DFT results

Calculations on Pt2MnHf (No. 139) with DFT (r2SCAN) yield a density of 15.91 g/cm³, an energy above competing phases of 53 meV/atom, a cohesive energy of 6.18 eV/atom and a states at Fermi level of 0.26 per eV per atom. Calculations on Ca2AsH (P-3m1) with DFT (PBE) yield a volume of 25.5 Å³ per atom.